Computed values

At the r2SCAN + SOC level, YPdZn (P-62m) (r2SCAN structure) shows a ballistic conductance per area (across the (0001) plane) of 0.650 ×10¹⁵ S/m², a ballistic conductance per area (across the (10-10) plane) of 0.393 ×10¹⁵ S/m², a ballistic conductance per area (across the (11-20) plane) of 0.387 ×10¹⁵ S/m² and a ballistic conductance per area (across the (10-11) plane) of 0.629 ×10¹⁵ S/m². According to optB88-vdW//rev-vdW-DF2, NH adsorbed on Cu(111) (0.9 nm² cell) (remark: the surface itself rearranges) has a mean formation energy per adsorbate (6.7 per nm², against NH3(g) and H2(g)) of 0.80 eV and a mean formation energy per adsorbate (8.9 per nm², against NH3(g) and H2(g)) of 0.99 eV. According to B2GP-PLYP-D3(BJ)//ωB97X-D3(BJ), the gas-phase dissociative electron attachment e⁻ + GeCl3(OAc) → GeCl2(OAc) + Cl⁻ (remark: not checked against measurements) has a thermochemical threshold energy at 0 K of 0.26 eV. At the r2SCAN-D4//ωB97X-D3(BJ) level, the gas-phase dissociative ionization e⁻ + BH2(OtBu) → BH2 + OtBu⁺ (rearranged) + 2 e⁻ (remark: not checked against measurements) shows a thermochemical threshold energy at 0 K of 11.64 eV. At the PBE0-D3(BJ) level, the gas-phase reaction BMe3(NH3) → BMe3 + NH3 (remark: this method missed its lab check) shows a bond dissociation enthalpy at 298 K of 61.9 kJ/mol and a reaction entropy at 298 K and 1 bar of 174 J/(mol K). According to DD-RSH-CAM + a hydrogenic model with r2SCAN's band mass, Liᵢ in bixbyite indium oxide (remark: a lower state may be missing; the host's gap may be too wide; this method missed its lab check) has a transition level above valence band (+1/0) of 3.65 eV and a transition level below conduction band (+1/0) of 0.03 eV. According to rev-vdW-DF2 on r2SCAN+rVV10 geometries, single Sb atom on freestanding 1T-ZrS₂ monolayer with one S vacancy in the top S layer (remark: not checked against measurements; may not be converged) has a barrier to pass through the sheet from where it lands (from above) of 3.35 eV and a barrier to pass through the sheet from where it lands (from below) of 1.73 eV. At the HSE06 on r2SCAN geometries level, an O atom (bonded to 2 Ga and 1 Zn; 2.81 Å from the defect) at an O vacancy holding one H (charge -1; as H on metal; the missing O was bonded to 2 In and 1 Zn; nearest metals In at 1.6 Å, In at 1.8 Å, Zn at 2.2 Å, Zn at 2.6 Å and In at 3.4 Å) in amorphous InGaZnO4 of low density (5.24 g/cm³) (remark: such values missed their lab check; a learned potential made the glass; metals trap two of the electrons, and in HSE06 such forms are almost never as stable as charge +1; the sign means little, as η is near 1) shows a quadrupole coupling C_Q of ¹⁷O of 4.47 MHz. At the r2SCAN on r2SCAN+rVV10 geometries level, a surface O atom (bonded to 3 Zr, and to Hf of the adsorbate; 0.7 Å below the adsorbate-free surface's top heavy atom) beside intact adsorbed HfCl4 on hydroxylated monoclinic ZrO2(-111), with 4.5 bridging OH per nm² (coverage 0.75 per nm²) (remark: a bond of the surface opens) shows a Bader charge of O (ground state) of -1.37 e and a Bader charge of O (with the core hole, counting its charge) of -0.84 e. According to rev-vdW-DF2, the reaction CHCHCHCHCHC* → CHCHCHCHC* + CH* on Al-terminated γ-TiAl(110) has a C-C distance in the transition state (breaking bond) of 2.16 Å, a magnitude of the transition state's imaginary frequency (rigid slab) of 356 cm-1, a net Bader charge on the adsorbate in the transition state of -4.80 e and a zero-point correction to the forward barrier of -0.05 eV. At the transition-state theory on optB88-vdW//r2SCAN+rVV10 level, the reaction Ru(tmm)(CO)3 → C7H5O3Ru* + H* (by C-H scission; Ru(tmm)(CO)3 = tricarbonyl(trimethylenemethane)ruthenium) at a full inhibitor layer of butanethiol (bound by BuSH → C4H9* + S* + ½ H2; 2.7 per nm²) on bare W(110) (1.48 nm² cell, gas at 10 Pa) (remark: not checked against measurements; an unconfirmed saddle; assumes that the H is carried off; the inhibitors move aside, over an unknown barrier; with estimated vibrations) shows a log10 of the net rate per site in s⁻¹, ignoring competing reactions (150 °C) of -5.7, a log10 of the net rate per site in s⁻¹, ignoring competing reactions (250 °C) of -5.3 and a log10 of the net rate per site in s⁻¹, ignoring competing reactions (350 °C) of -4.9. At the ωB97X-D3(BJ) level, the gas-phase oxidative addition MoCp2 + H2 → MoH2Cp2 shows a Hirshfeld charge on the Mo in the first reactant of 0.36 e, a H-H distance (reacting bond in the second reactant) of 0.76 Å and a H-H Mayer bond order (reacting bond in the second reactant) of 1.00. At the detailed balance with unit sticking on RPBE//rev-vdW-DF2 level, SiO surface species on a Mo₃Si(110) slab with silicon termination (remark: the same calculation in rev-vdW-DF2 missed its lab check on binding energies) shows a log10 of the desorption rate constant in s⁻¹ (200 °C) of -6.0, a log10 of the desorption rate constant in s⁻¹ (300 °C) of -2.1 and a log10 of the desorption rate constant in s⁻¹ (400 °C) of 0.6. According to r2SCAN+rVV10, the reaction Hf(OtBu)4 → C16H35HfO4* + H* (by C-H scission; Hf(OtBu)4 = tetrakis(tert-butoxo)hafnium) at a full inhibitor layer of pyridine (bound by pyridine → pyridine*; 2.5 per nm²) on bare Ru(0001) (1.57 nm² cell) (remark: the inhibitors move aside, over an unknown barrier) has a reacting C-H distance at the transition state of 1.59 Å, a reacting H-Ru distance at the transition state of 1.63 Å and a reacting C-Ru distance at the transition state of 2.31 Å. At the DFT (r2SCAN) level, silicon dangling bond backed by one germanium, one oxygen and one silicon atom near the interface of HfO₂/SiO₂ on Si₀.₇₅Ge₀.₂₅(001) strained to the silicon lattice (0.6 Å into the Si0.75Ge0.25 from interface 1, the upper (001) face of Si0.75Ge0.25 against SiO2, total charge +1, reaction: Si-H + H on an anion → bare Si + H2) (remark: one path at one site in one model; the same calculation in HSE06 missed its lab check) shows a reverse barrier of 0.30 eV. At the optB88-vdW//rev-vdW-DF2 level, the reaction BN* → B* + N* on Si-terminated CoSi2(111) (remark: not checked against measurements; the surface itself rearranges) shows a reaction energy (each species adsorbed separately) of 1.65 eV. At the B3LYP-D4/C-PCM level, the aqueous-phase scission of the Si-O linkage by OH⁻ in the Si(CH₃)₃-OSiH₃ cluster representing an organosilicate low-κ dielectric (3 further explicit waters, etchant at 1 mol/L, associative path) (remark: this method missed its lab check) shows a Gibbs energy rise at 25 °C (between the two points that set ωB97M-V's barrier) of 84.5 kJ/mol. At the ωB97M-V/SMD//B3LYP-D4 level, the third transition state in the aqueous cleavage of the Si-N bond of Si(OPO(OH)2)(OH)2-NHSiH3 (a cluster model of nitride in phosphoric acid) by acid hydrolysis with H3O⁺ (3 further explicit waters, etchant at 1 mol/L, associative path; at this point: Si-N breaks) shows a Si-N Wiberg bond order (bond to the leaving group) of 0.17, an intrinsic atomic orbital charge on the central Si of 1.93 e and an intrinsic atomic orbital charge on the leaving N of -0.99 e. At the transition-state theory on optB88-vdW//r2SCAN+rVV10 level, (cyclopentadienyl)tris(dimethylamido)hafnium adsorbed on a full inhibitor layer of trimethoxy(propyl)silane (bound by Si(nPr)(OMe)3 + H* → SiC5H13O2* + CH4O; 2.8 per nm²), less one molecule per cell, on amorphous SiO₂ surface bearing 4.1 OH groups per nm² (1.45 nm² cell) (remark: not checked against measurements; one patch of a glass that a learned potential made; the adsorbed precursor has a lower state, perhaps behind a barrier; the slab has a lower form; with estimated vibrations) shows a Arrhenius activation energy of molecular desorption (250 °C) of 1.17 eV, a log10 of the rate constant of molecular desorption in s⁻¹ (150 °C) of 5.2, a log10 of the rate constant of molecular desorption in s⁻¹ (250 °C) of 7.9 and a log10 of the rate constant of molecular desorption in s⁻¹ (350 °C) of 9.6. At the optB88-vdW//rev-vdW-DF2 level, CHC(O)CC(C)O on Mo(321) (remark: the same calculation in rev-vdW-DF2 missed its lab check) shows a formation energy (against CH4(g), H2O(g) and H2(g)) of 3.63 eV. According to DFT-PBEsol, the band of the bend of SiH bonded to four Si (2 modes per cell) at the reacting site after the step PH3(g) → PH2* + H* (at an adatom and the nearest rest atom (bare Si and bare Si)) on clean Si(111)-2×2 with adatoms (1.5 nm² cell) (remark: the product may have lower forms) has a harmonic wavenumber (intensity-weighted mean) of 539 cm-1. According to DFT (LDA), polar orthorhombic ZrO₂ (space group 29) with cation-site Er at 6.25% and compensating O vacancies on 1.56% of the O sublattice ((111) film at 0% biaxial strain, one quasi-random Zr30Er2O63 cell, single domain, axis 1 the long one and 3 along the polarization as counted from fluorite) (remark: not checked against measurements) has a piezoelectric constant e33 of -1.53 C/m², a piezoelectric constant e31 of -0.68 C/m², a piezoelectric constant e32 of -1.58 C/m², a piezoelectric constant e15 of -0.07 C/m² and a piezoelectric constant e24 of 0.79 C/m². According to ωB97M-V//ωB97X-D3(BJ), the gas-phase dissociative electron attachment e⁻ + RhCp(CO)(CNMe) → RhCp(CNMe)⁻ + CO (CNMe: methyl isocyanide) (remark: not checked against measurements) has a thermochemical threshold energy at 0 K of 1.14 eV. At the PBEsol on r2SCAN geometries level, Ag dissolved in WSi₂ (tungsten disilicide) (I4/mmm, #139) (rich limits set by the pure elements or spontaneous vacancies, ignoring other compounds) (remark: the same calculation in r2SCAN missed its lab check; may not be converged with the cell's size; this route is in doubt) shows an equilibrium activation energy of diffusion by W vacancies, from its most stable site (W-rich) of 11.50 eV, an equilibrium activation energy of diffusion by Si vacancies, from its most stable site (W-rich) of 2.52 eV, an equilibrium activation energy of diffusion by W vacancies, from its most stable site (Si-rich) of 8.41 eV and an equilibrium activation energy of diffusion by Si vacancies, from its most stable site (Si-rich) of 3.45 eV. At the HSE06 on r2SCAN geometries level, an In atom (bonded to 5 O; 2.83 Å from the defect) at an O vacancy (charge 0; the missing O was bonded to 3 In; nearest metals In at 1.8 Å, In at 2.2 Å, In at 2.3 Å, In at 2.8 Å and Ga at 3.8 Å) in amorphous indium gallium oxide with an atomic In:Ga ratio of 3:1 (remark: such values missed their lab check, which had only other elements; a learned potential made the glass; the sign means little, as η is near 1) shows a quadrupole coupling C_Q of ¹¹⁵In of -72 MHz. At the optB88-vdW//r2SCAN+rVV10 level, the reaction MoCl5 → MoCl4* + Cl* at a full inhibitor layer of butanethiol (bound by BuSH + OH* → C4H9S* + H2O; 5.7 per nm²) on model of the native oxide film on cobalt, wurtzite CoO(0001) with bridging OH at a surface density of 5.7 nm⁻² (1.40 nm² cell) (remark: not checked against measurements; a surface atom is drawn up, over an unknown barrier; other bonds change too; this method nearly closes the oxide's gap) shows a reaction energy (from the separated reactants to the adsorbed products) of -0.49 eV. According to DFT-PBEsol, off-center Cl on Sc's site in ScSi (Cmcm) (remark: not checked against measurements) has a formation energy relative to that of Cl's most stable site (extreme Sc-rich limit, where a native defect costs no energy) of 6.14 eV, a formation energy relative to that of Cl's most stable site (extreme Si-rich limit, where a native defect costs no energy) of 0.00 eV and a formation energy relative to that of Cl's most stable site (chemical potentials midway between their two extremes) of 2.73 eV. At the ωB97M-V//ωB97X-D3(BJ) level, I atom loss from the rearranged gas-phase CoI₃⁺ ion to give CoI₂⁺ (remark: not checked against measurements; includes a large, rough spin-orbit shift; a ground state's spin is unsure) shows a dissociation energy at 0 K of 1.84 eV. According to r2SCAN+rVV10, the etch step CHF3(g) → CF2 (near the surface, with no covalent bond to it) + F (on 1 Ga) + H (on 1 N) (CHF3 breaking its C-F bond) on unpassivated GaN(101̄0) surface (0.99 nm² cell) (remark: not checked against measurements) has an activation barrier (from the adsorbed state) of 0.69 eV, a transition-state energy (relative to the separated reactants) of 0.09 eV, a reverse barrier of 0.26 eV and an overall barrier (largest rise from any state to a later one) of 0.69 eV. At the ωB97M-V/SMD//B3LYP-D4 with 12 explicit outer waters level, Pb(NH₃)(H₂O)₅²⁺ (aq) (pentagonal pyramidal, singlet) shows a total intrinsic atomic orbital charge on the outer waters of 0.37 e. According to DFT (r2SCAN), a single oxygen vacancy with an added NH unit near the amorphous Al₂O₃/amorphous InGa₃Zn₂O₈ heterointerface (0.7 Å into the amorphous Al2O3 from interface 1) (remark: one site in one model; one charge is only metastable; the glass itself may hold the carrier; includes a wider rearrangement of the stack; the same calculation in HSE06 missed its lab check) has a transition level above valence band of amorphous InGa3Zn2O8 (+1/0) of -0.37 eV. According to ωB97X-D3(BJ), the reactant complex of the gas-phase protolysis MoH2Cp2 + CH3OH → MoH(CH3O)Cp2 + H2 (singlet) has a H-H distance (bond that the reaction forms) of 1.91 Å and a H-H Mayer bond order (bond that the reaction forms) of 0.03.